Formula & Symmetry & System & Functional & E$_{surf}$ [J/m²] \\
\hline
NbTa$_4$C$_5$ & I4/m, #87 & (001) facet, film thickness 8.9 Å & DFT-PBEsol & 1.8 \\